HfO₂:Sr (Pca2₁, 3.12% cation-site substitution, 1.56% of O sites vacant for charge balance), lattice-matched to the polar phase's (001) plane under -3% biaxial strain, own minimum-energy orientation, cation disorder from a single Hf₃₁SrO₆₃ SQS by HSE06 on r²SCAN+rVV10 geometries (remark: not checked against measurements) -> calculated band gap (counting any defect levels) 5.37 eV